Simulation summary

Rb2HgBr3Cl (Cm)
functional: r²SCAN
formation energy: -1.52 eV per atom